Computed values

ZnBeTe2 in P-4m2 by r2SCAN+rVV10 → ρ 5.43 g/cm3, E_compound − E_competing phases 18 meV/atom, crystal binding energy relative to isolated atoms 3.12 eV per atom
Mg(C2H3O2)2·2H2O in C2/c by r2SCAN+rVV10 → ρ 1.63 g/cm3, crystal binding energy relative to isolated atoms 4.48 eV per atom
K4In4Ge19 in P-43n by r²SCAN → ρ 4.95 g/cm3, E_compound − E_competing phases 53 meV/atom, crystal binding energy relative to isolated atoms 3.32 eV per atom
La3AlCO4 in P4/nmm by r²SCAN → ρ 5.62 g/cm3, E_compound − E_competing phases 145 meV/atom, crystal binding energy relative to isolated atoms 6.49 eV per atom
LaSn6Ru3IrTe6 in R-3 by PBEsol → ρ 8.61 g/cm3, E_compound − E_competing phases 42 meV/atom
Ruddlesden-Popper Ca4Ti3O10 by r²SCAN → ρ 3.88 g/cm3, E_compound − E_competing phases 8 meV/atom, crystal binding energy relative to isolated atoms 6.40 eV per atom
MnP-type PtGe in Pnma by r²SCAN → ρ 13.53 g/cm3, E_compound − E_competing phases -32 meV/atom, crystal binding energy relative to isolated atoms 5.24 eV per atom, electronic DOS g(E_F) 0.24 per eV per atom
ScAlSe3 in R3m by r2SCAN+rVV10 → ρ 4.22 g/cm3, E_compound − E_competing phases 25 meV/atom, crystal binding energy relative to isolated atoms 4.68 eV per atom